Within LAK, zinc-blende BePo is found to have an effective mass of electrons of 0.36 m_0. AgCu3Cs4O4 (Fmm2, #42) was studied in DFT-LDA, where its effective mass of electrons equals 0.40 m_0. An atomically thin sheet of MoWTe4 (Cmm2, #35) (3 layers) was studied in r2SCAN+rVV10 (remark: doubtful), where its effective mass of electrons equals 0.42 m_0. Sr6Te2SeI6 (C2/m, #12) was studied in rMS-RPBEl (remark: doubtful), where its effective mass of electrons equals 0.72 m_0.